Simulation summary

reaction Mo(PhEt)2* → Mo(PhEt)* + PhEt* on Mo(110) precovered with 9.1 CO per nm², 1.75 nm² cell, PhEt: ethylbenzene by harmonic transition-state theory on RPBE//rev-vdW-DF2 (remark: the path may rise further; any barrier to entering the layer is left out; only an estimate, as no saddle converged; may be too fast, as any rise to the separated fragments isn't counted) => base-10 logarithm of the reaction probability per incident gas molecule at 300 °C, if not blocked by the layer -32.6
zircon-type hafnium orthosilicate, Hf-site La, total magnetic moment 2 μB for q = +1 and 1 μB for q = 0 by HSE => ε(1+/0) − Ev 0.34 eV, Ec − ε(1+/0) 6.90 eV
amorphous SiO2 surface with 4.1 OH nm⁻², etch step (*O)2SiF2 + HF(g) + NH3(g) → (*O)SiF3 + *OH + NH3(g) (HF breaking the Si-O back bond, with NH3 as the proton's relay; once the site has reacted with 1 HF), initial Si site coordination: 2 F at 1.57/1.57 Å + 2 O at 1.61/1.61 Å, A_cell = 1.45 nm² by transition-state theory on RPBE//r2SCAN+rVV10 (remark: r2SCAN+rVV10 missed its lab check on barriers; one patch of a glass that a learned potential made; one site of one small amorphous model; the surface is metastable, as it has a lower form) => log10 of the unimolecular rate constant in s⁻¹ at 25 °C, adsorbed state to transition state -2.5, log10 of the unimolecular rate constant in s⁻¹ at 250 °C, adsorbed state to transition state 4.1, log10 of the unimolecular rate constant in s⁻¹ at 600 °C, adsorbed state to transition state 7.7
C on O's site with added H near the interface of amorphous SiO2 on amorphous InGaZnO4, 2.5 Å into the amorphous InGaZnO4 from interface 2 by r²SCAN (remark: one site in one model; includes a wider rearrangement of the stack; an unsure charge correction; the passivant doesn't stay bonded at the defect; not checked against measurements) => passivation energy with respect to molecular H2 for EF at midgap of amorphous InGaZnO4 (exothermic < 0) -2.07 eV
SiO2 layer on Si(001) (model no. 3), Si dangling bond (backed by three Si, a centre of the Pb family) near the interface, 0.9 Å into the Si from interface 1, total charge 0, reaction: Si-H + HCl → Si-Cl + H2 by HISS + transition-state theory with a kT/h prefactor (remark: one path at one site in one model; not checked against measurements) => log10 kf (kf in s⁻¹, ZPE-corrected) at 125 °C 0.0, log10 kf (kf in s⁻¹, ZPE-corrected) at 400 °C 5.5, log10 of the backward rate constant in s⁻¹, including ZPE correction, at 125 °C -9.9, log10 of the backward rate constant in s⁻¹, including ZPE correction, at 400 °C -0.4
wurtzite AlN co-doped with Mg (25% of cation sites) and Sn (25% of cation sites), zero external stress, single Al24Mg12Sn12N48 SQS cell, concerted ferroelectric switching via layered hexagonal geometry by GGA-PBEsol (remark: the same calculation in r2SCAN+rVV10 missed its lab check; real films switch at far lower fields) => ideal coercive field from the steepest point of the switching energy profile, forward 22.0 MV/cm, intrinsic coercive field from max. dE/dP along the path, backward switching 21.0 MV/cm
amorphous indium gallium oxide with an atomic In:Ga ratio of 2:1, O atom (bonded to 2 In and 1 Ga at 1.87 to 2.29 Å), defect-free, melt-quenched sample 8 by HSE06 on r2SCAN geometries (remark: such values missed their lab check; a learned potential made the glass) => ¹⁷O quadrupole coupling C_Q (eQV_zz/h) 4.62 MHz
monoclinic (P21/c) ZrO2 with Si on 3.12% of the cation sites and Ce on 3.12% of the cation sites, stress-free, one quasi-random Zr30SiCeO64 cell by HSE => one third of the trace of the static dielectric tensor at fixed strain 19.2, minimum principal static dielectric constant (clamped, constant strain) 16.5, intermediate principal value of the clamped static dielectric tensor 19.6, largest principal static εr at constant strain 21.5
first TS in the Ge-Si bond-breaking reaction of OH⁻(aq) with the SiGe model cluster Ge(SiH3)(OH)2-SiH3, 4 further explicit waters, etchant at 1 mol/L, associative path; at this point: Ge-O forms and H transfer by B3LYP-D4/C-PCM => length of the Ge–Si bond to the leaving group 2.400 angstrom, modulus of the imaginary frequency ωi 880 1/cm, length of the forming Ge–O bond 2.717 angstrom, ∠(incoming group···central atom–leaving group) 76 °
hexagonal La2O3 (P-3m1), C on La's site, charge +1, at a 4-fold site of O, 4-fold site of O and a 4-fold site of O, C1 symmetry, local vibrational mode: the highest of 6 by RPBE at r2SCAN's lattice (remark: its lab check passed, but had no case like this; the structure may be metastable in r2SCAN) => harmonic frequency ω 1313 1/cm
neutral F-loss channel leading to rearranged TaF3(NiPr2)⁻ in gas-phase DEA to TaF4(NiPr2) by B2GP-PLYP-D3(BJ)//ωB97X-D3(BJ) (remark: not checked against measurements) => thermochemical threshold at 0 K 5.03 eV
Mg1 Se4 Zn3 (P-43m, no. 215), Au in an interstitial position, alloy with ordered site occupancies, growth conditions best suited to forming the defect, μ_Au − μ_Au(elemental) = 0 eV by r2SCAN with HSE06 band edges (remark: a lower state may be missing; not checked against measurements) => defect formation energy at the valence band maximum (q = +2) 1.03 eV, defect formation energy at the valence band maximum (q = +1) 0.46 eV, defect formation energy at the valence band maximum (q = 0) 2.98 eV, defect formation energy at the valence band maximum (q = -1) 5.30 eV, defect formation enthalpy with the Fermi energy at midgap 1.78 eV
bare Cu(100), band of the skeletal bend at N bonded to two C and two Cu (mixed with the rock of CH3 bonded to N; symmetric Cu-N stretch of N bonded to two C and two Cu; one mode per cell) at the reacting site after the step SiMe3(NMe2) → SiMe3* + NMe2*, 1.0 nm² cell by r2SCAN+rVV10 (remark: the product may have lower forms) => participation of the named motion in the band 45 %
zinc-blende cadmium telluride, H in an interstitial position, q = +1 by r²SCAN (remark: such values missed their lab check, which had only other elements) => Te 3d XPS binding energy shift from the pristine host (initial-state approximation, one atom 1.7 Å away from the defect center) 1.02 eV, Cd 3d XPS binding energy shift from the pristine host (initial-state approximation, one atom 2.4 Å away from the defect center) 0.70 eV, mean initial-state Cd 3d binding energy shift of 3 atoms at 3.7 Å from the defect centre, relative to the pristine crystal 0.37 eV, mean initial-state Te 3d binding energy shift of 3 atoms at 3.8 Å from the defect centre, relative to the pristine crystal 0.38 eV, mean initial-state Te 3d binding energy shift of 6 atoms at 4.8 Å from the defect centre, relative to the pristine crystal 0.28 eV, Cd 3d XPS binding energy shift from the pristine host (initial-state approximation, one atom 4.9 Å away from the defect center) 0.27 eV
the aqueous cleavage of the Si-O bond of SiF3-OSi(OH)3 (a cluster model of SiO2) by OH⁻, 4 further explicit waters, etchant at 1 mol/L, associative path by ωB97M-V/C-PCM//B3LYP-D4 (remark: this method missed its lab check; the change with temperature is unreliable) => common logarithm of the transition-state theory (TST) rate per bond per second in 1 molar etchant at 80 °C 2.9
Al3 In1 P4 (P-43m, no. 215), Ti in an interstitial position, alloy with ordered site occupancies by HSE (remark: a lower state may be missing; a further charge may be stable; this method missed its lab check) => lowest stable charge state 0.00 e
Ga2O3 with an amorphous structure, O atom (bonded to 3 Ga at 1.81 to 2.01 Å), defect-free, melt-quenched sample 6 by r²SCAN (remark: such values missed their lab check; a learned potential made the glass) => ¹⁷O quadrupole coupling C_Q (eQV_zz/h) 5.42 MHz, ηQ 0.45
gas-phase protolysis Ir(acac)(cod) + HN(CH3)2 → Ir(N(CH3)2)(cod) + Hacac, Hacac: acetylacetone (enol), acac: acetylacetonate, cod: 1,5-cyclooctadiene by ωB97X-D3(BJ) => newly formed Ir–N bond distance in product 1 1.94 angstrom, Mayer bond order of the new Ir-N bond in the first product 0.84, net atomic charge of Ir in the first product by Hirshfeld partitioning 0.25 e, H–O internuclear separation for the new bond in the second-listed product 1.01 angstrom, Mayer bond order (MBO) of the newly formed H–O bond in the second product 0.86
additional zinc atom in the amorphous La2Si2O7 matrix, charge state q = +1, electron chemical potential at midgap, average over the cells' most stable sites by DD-PBE0 on r2SCAN geometries (remark: not checked against measurements; a learned potential made the glass; charge or spin leaves the guest in some cells) => dissolution energy with respect to a free Zn atom -0.42 eV
Al1 In1 P2 (P-4m2, no. 115), Al-site Ru, using elemental reference phases for the atomic chemical potentials by r2SCAN with HSE06 band edges (remark: not checked against measurements) => defect formation enthalpy with the Fermi energy at midgap 2.48 eV, stable charge state q at midgap EF 0.00 e
HZO (Pc, no. 7), Hf-site Ti, total magnetic moment 0 μB for q = 0 and 1 μB for q = -1 by r²SCAN (remark: from an extrapolated curve; such barriers missed their lab check, and real ones can be far lower) => classical activation energy for electron capture at charge 0, from the CC diagram 0.03 eV
wurtzite aluminum nitride (P63mc, no. 186), complex formed by Al-site Ge and Al-site Zr, charge 0, atom: Zr with 4 N at 2.01 to 2.14 Å, part of the defect by PBEsol ΔSCF on r2SCAN geometries (remark: such values missed their lab check, which had only other elements) => Zr 3d core-level shift with respect to Zr_Al in the +1 charge state -0.95 eV
amorphous solid Ru36Al24N40, formed by rapid cooling of the melt by GGA-PBEsol (remark: some light atoms bonded to each other; its elements have begun to separate, so it may depend on the cell's size; a learned potential made the glass) => typical Al–Al nearest-neighbor distance 2.67 angstrom, typical d(Al–nearest Ru) 2.86 angstrom, typical d(Al–nearest N) 1.84 angstrom, typical Ru–Ru nearest-neighbor distance 2.55 angstrom, typical d(Ru–nearest N) 1.96 angstrom, typical N–N nearest-neighbor distance 2.71 angstrom
β-Si3N4(0001) with 6.0 NH2 and 6.0 NH per nm², N atom (in C4H12N2Si; bonded to 2 C and Si; N-C 1.38 to 1.45 Å, N-Si 1.75 Å) of the adsorbed product of the step N-SiH(NMe2)2* + H → N-SiH(NMe2)(NMeCH2)* + H2 (earlier: SiH(NMe2)3 binds at N-H and loses NMe2 as HNMe2), coverage 0.67 per nm² by PBEsol ΔSCF on r2SCAN+rVV10 geometries (remark: not checked against measurements; the product may have lower forms) => EB(N 1s) − EB(N 1s, N bonded to 2 C and Si in gas-phase SiH(NMe2)3) -0.69 eV